First-principles data

We ran HSE06 on r²SCAN+rVV10 geometries on La-substituted Pbca HfO₂ (antipolar orthorhombic), La/(all cations) = 12.5%, compensating O vacancy site fraction = 3.12% (clamped to the polar phase's (111) plane at +2% biaxial strain, in its own lowest orientation, one quasi-random Hf28La4O62 cell) (remark: not checked against measurements) and found that its relative phase energy with the monoclinic film taken as zero is -18.4 meV per formula unit.
When an O atom (bonded to 2 In and 1 Ga; 3.00 Å from the defect) at an O vacancy (charge 0; the missing O was bonded to 2 In and 2 Zn; nearest metals Zn at 1.6 Å, In at 1.9 Å, In at 2.4 Å, Zn at 2.6 Å and Ga at 3.3 Å) in amorphous indium gallium zinc oxide with an atomic ratio of In:Ga:Zn = 1:1:2 is calculated with HSE06 on r²SCAN geometries (remark: such values missed their lab check; a learned potential made the glass), the C_Q (e²qQ/h) of ¹⁷O is 4.53 MHz.
When vacancy-trapped boron in Ta in P4₂/mnm, tetragonal (the lowest of the inequivalent Ta sites, vacancies in equilibrium, under 1 bar each of B2H6 and H2, if no compound forms) is calculated with PBEsol on rescaled r²SCAN geometries (remark: not checked against measurements), the log₁₀ c_eq (dissolved B atoms per host atom, T = 100 °C) is -3.6.
We ran rev-vdW-DF2 on an ordered monolayer of the phosphonic acid C6H7O3P (R-PO(OH)2 → RPO3H* + ½ H2, R = phenyl) on bare WC(0001), ending in W (4.55 molecules per nm², 2 per cell) (remark: this kind of calculation missed its lab check) and found that its film thickness from the topmost atom of the uncoated substrate to the topmost atom of the monolayer, ignoring hydrogen is 7.3 angstrom.
We ran r²SCAN on a Ta interstitial (Taᵢ) in α-Al₂O₃ in R3̄c, rhombohedral (in its lowest form at each charge) (remark: not checked against measurements) and found that its (3+/+) transition level above the valence band is 4.50 eV, its pressure coefficient of the energy separation from the VBM up to the (+3/+1) level is -10 meV/GPa and its pressure derivative of the (+3/+1) level depth below the conduction-band minimum is 59 meV/GPa.
When substitutional Mg on the Ru site in amorphous Ru₄₆W₂₈N₂₆ (mean over sites) is calculated with PBEsol on r²SCAN geometries (remark: not checked against measurements; a learned potential made the glass; the glass settled further at some sites; only 2 sites gave a value), the energy of substitution with Mg and Ru chemical potentials taken from the bulk elements is -0.07 eV.
When the band of the O-H stretch of weakly hydrogen-bonded OH bonded to Si (the lower in wavenumber of 2 such; one mode per cell) at the reacting site after the step Sn-O-H* + HfCl4 → Sn-O-HfCl3* + HCl (earlier: SnCl4 binds at O-H and loses Cl as HCl, then H2O replaces the grafted group's Cl with OH, releasing HCl (three times)) on α-cristobalite SiO2(101) with 4.9 single silanols per nm² (1.6 nm² cell) is calculated with r²SCAN+rVV10 (remark: not checked against measurements; the product may have lower forms), the integrated IR absorption intensity per cell, polarised along the surface normal is 180 km/mol.
We ran r²SCAN+rVV10 with HSE06 band edges on Sn incorporated on the S sublattice (Sn_S) in Ge₄Se₃S in P1̄, triclinic (an ordered alloy) (remark: a lower state may be missing; a charge may not be stable; such peaks were too low in GaN) and found that its photoluminescence peak energy for radiative recombination of a conduction-band electron with the defect in charge state 0 is 0.50 eV.
When HfAl₃ in I4/mmm, tetragonal (0.2 at.% excess Al, D022 structure) is calculated with r²SCAN + dilute-defect thermodynamics (remark: this method missed its lab check on diffusion in compounds; a lower path may exist), the Q_eff for c-axis diffusion via divacancies at 300 °C, E_f + E_m is 5.21 eV and the effective diffusion activation energy, interstitial Hf, c direction, 300 °C, including formation and migration contributions is 6.45 eV.
We ran LC-ωPBE-D3(BJ)/SMD//B3LYP-D4 on H₃PO₄-mediated Si–O bond scission in aqueous Si(OH)₃-OAl(OH)₂(H₂O) (a molecular model of aluminum silicate) (3 further explicit waters, etchant at 1 mol/L, associative path) (remark: this method missed its lab check; includes the metal's uptake of water; the metal may hold too few waters; forms with a further bridge, which can be much lower, were left out) and found that its Gibbs free energy of the reactant complex relative to the separated reactants at 25 °C is -25.5 kJ/mol, its ΔG‡(TS1) vs. separated reactants (Si–O formation + H transfer, 25 °C) is 17.9 kJ/mol, its relative Gibbs energy of the intermediate adduct (25 °C, separated reactants taken as zero) is 12.8 kJ/mol and its Gibbs free energy of TS2 (Si–O bond cleavage) relative to the separated reactants at 25 °C is 39.0 kJ/mol.
When a Ga atom (bonded to 4 O; 3.08 Å from the defect) at an O vacancy holding one H (charge -1; as H on metal; the missing O was bonded to 1 In, 1 Ga and 1 Zn; nearest metals In at 1.8 Å, Zn at 2.1 Å, Ga at 2.3 Å, In at 3.2 Å and In at 3.3 Å) in amorphous indium gallium zinc oxide with an atomic ratio of In:Ga:Zn = 2:3:1 is calculated with r²SCAN (remark: not checked against measurements; a learned potential made the glass; it may ionize in a larger cell; metals trap two of the electrons, and in HSE06 such forms are almost never as stable as charge +1; includes a lasting rearrangement of the glass; without the cell's charged background, about 0.2 eV higher per unit of positive charge; with the core hole its sign may differ), the Ga 1s binding energy shift in the initial-state approximation, relative to the Ga mean in the pristine film is -0.19 eV and the Ga 1s binding energy shift without final-state effects, relative to the same atom in the absence of the defect is -0.11 eV.
When a Ga atom (in CH4GaO; bonded to O and C, and to 2 O of the surface) of the adsorbed product of the step O-GaMe2* + H2O → O-GaMe(OH)* + CH4 (earlier: GaMe3 binds at O-H and loses Me as CH4) on hydroxylated β-Ga2O3(010), with 5.8 terminal OH and 5.8 bridging OH per nm² (coverage 0.73 per nm²) is calculated with HSE06 ΔSCF on r²SCAN+rVV10 geometries (remark: its lab check passed, but had no case like this; the product may have lower forms), the ΔE_B(Ga 2p3/2) relative to the substrate line is 0.42 eV.